First-principles data

At the rev-vdW-DF2 level, trimethyl(pyrrolidino)silane adsorbed on TiN(111), with a full layer of O in the places of the next N (undissociated, 1.08 molecules/nm²) (remark: not checked against measurements; an idealized termination; a bond of the surface opens) shows an electronic adsorption energy ΔE_ads, exothermic negative of -1.34 eV.